Computed values

| Crystal | Case | Method | Remark | C 1s core-level binding energy (CLBE, from the surface's pre-adsorption vacuum level, aligned to one measured peak) [eV] |
|---|---|---|---|---|
| pristine monoclinic HfO₂(1̄11) | C atom (in C4H10Ga; bonded to 3 H and C; 2.3 Å above the adsorbate-free surface's top heavy atom) of the adsorbed product of the step GaEt3 → GaEt2* + Et*, θ = 0.76 nm⁻² | PBEsol ΔSCF on r2SCAN+rVV10 geometries | its lab check passed, but had no case like this; the product may have lower forms | 289.98 |
| clean β-Si₃N₄(0001) slab | C atom (in C2H5; bonded to 2 H and C, and to Si of the surface; one of 3 alike) of reacted AlEt3 (split into Al (on N) and 3 × C2H5 (on Si)), θ = 0.67 nm⁻² | HSE06 ΔSCF on r2SCAN+rVV10 geometries | its lab check passed, but had no case like this; the surface is metastable, as it has a lower form; other products may be lower | 289.71 |
| amorphous Al2O3 with 7.2 OH per nm² | C atom (in C16H41HfN4; bonded to 2 H, N and C; C-N 1.47 Å, C-C 1.53 Å) of reacted Hf(NEt2)4 (turned into C16H41HfN4 (with H from the slab, on O)), coverage 0.45 per nm² | r2SCAN ΔSCF on r2SCAN+rVV10 geometries | its lab check passed, but had no case like this; one small patch, and a learned potential made the glass; the surface is metastable, as it has a lower form; other products may be lower | 290.08 |